* layered lithium cobalt dioxide (R-3m), uniaxial strain ∥ [0001]: +1.5%: PBEsol (remark: doubtful) low-frequency dielectric constant 16.8
* Ca2AuAs (Fm-3m), ε_biax = +3% in the (110) plane, all other strains zero: HSE06 theoretical Eg 0.24 eV
* Ge3Si5 (Amm2), +2% biaxial strain in the (100) plane: Tersoff (force field) atomic volume 21.6 Å^3/atom
* WZ aluminium arsenide, under biaxial strain of +3% in the (0001) plane: revPBE+D3(BJ) lowest zone-center optical phonon frequency (negative if imaginary) 69.07 1/cm